{"formula": "ordered AlP0.25As0.75", "sg": "Pmm2", "case": "As_Al[0] (next to 2 As and 2 P), 32-atom cell, from the pure elements", "xc": "DFT (r2SCAN)", "formation energy [eV]": 2.83}
{"formula": "AgSrAs", "sg": "P63/mmc", "case": "As_Ag[0], 24-atom cell, from the pure elements", "xc": "DFT (r2SCAN)", "formation energy [eV]": 0.75}
{"formula": "NaSbTe2", "sg": "R-3m", "case": "V_Sb[0], 28-atom cell, from the pure elements", "xc": "LAK", "remark": "doubtful: it includes the strain energy of another functional's geometry", "formation energy [eV]": 1.53}
{"formula": "In2Ca4N", "sg": "I41/amd", "case": "V_In[0], 28-atom cell, from the pure elements", "xc": "DFT (PBEsol)", "formation energy [eV]": 2.08}
{"formula": "ordered Cd0.5Zn0.5In2O4", "sg": "F-43m", "case": "V_O[0] (next to 1 Cd and 3 In), 28-atom cell, from the pure elements", "xc": "MACE-MPA-0+D3(BJ) (machine-learned potential)", "formation energy [eV]": 4.36}
{"formula": "Mo2Zr", "sg": "I41/amd", "case": "V_Zr[0], under -0.8% of biaxial strain in the (001) plane, 24-atom cell, Zr-rich", "xc": "PET-OMAD-S (machine-learned potential)", "formation energy [eV]": 4.83}
{"formula": "VWS2Se2", "sg": "P3m1", "case": "Se_W[0], 24-atom cell, from the pure elements", "xc": "DFT (PBE)", "remark": "doubtful: it includes the strain energy of another functional's geometry", "formation energy [eV]": 5.78}
{"formula": "ordered In0.5Al0.5As0.5Sb0.5", "sg": "R3m", "case": "H_i[0], 28-atom cell, from the pure elements", "xc": "DFT (PBE)", "remark": "doubtful: it includes the strain energy of another functional's geometry", "formation energy [eV]": 0.79}
{"formula": "ordered Cd0.6Hg0.4S0.8Se0.2", "sg": "Cm", "case": "Se_S[0] (site 3 of 4), 30-atom cell, from the pure elements", "xc": "SevenNet-0 (machine-learned potential)", "formation energy [eV]": -0.10}
{"formula": "ordered In0.5Ga1.5O3", "sg": "Cm", "case": "V_O[0] (site 2 of 6), 30-atom cell, from the pure elements", "xc": "MACE-MPA-0 (machine-learned potential)", "formation energy [eV]": 4.46}
{"formula": "ordered Mg0.5Cd0.5Se", "sg": "P3m1", "case": "H_i[0], 36-atom cell, from the pure elements", "xc": "DFT (PBE)", "formation energy [eV]": 1.91}
{"formula": "Heusler InNi2Mn", "case": "Ni_Mn[0], 32-atom cell, from the pure elements", "xc": "PET-OMat-S (machine-learned potential)", "formation energy [eV]": 0.40}
{"formula": "Si2CGe", "sg": "Pmm2", "case": "V_Ge[0], 32-atom cell, from the pure elements", "xc": "DFT (LDA)", "remark": "doubtful: it includes the strain energy of another functional's geometry", "formation energy [eV]": 0.95}
{"formula": "ordered HfSe1.5Te0.5", "sg": "P3m1", "case": "V_Se[0] (site 3 of 3), 24-atom cell, from the pure elements", "xc": "SevenNet-l3i5 (machine-learned potential)", "remark": "doubtful: it includes the strain energy of another functional's geometry", "formation energy [eV]": 3.22}
{"formula": "Hf3SSe2Te3", "case": "V_Te[0] (site 2 of 3) in a sheet, 27-atom cell, from the pure elements", "xc": "MACE-MPA-0 (machine-learned potential)", "formation energy [eV]": 1.85}
{"formula": "tetragonal palladium monosulfide", "case": "V_Pd[0] (site 1 of 3), 32-atom cell, Pd-rich", "xc": "PET-MAD-S 1.6 (machine-learned potential)", "formation energy [eV]": 2.34}